Calculated properties

Formula; Case; Theory; Remark; E_ads (negative if bound) [eV]; Formation energy referenced to solid Al and gas-phase CH4, H2O, HI and H2 [eV]
Al(acetylacetonate)I2/Al3Sc(111) (Al/Sc-terminated); acac: acetylacetonate; rev-vdW-DF2; this method missed its lab check; -2.33; -0.91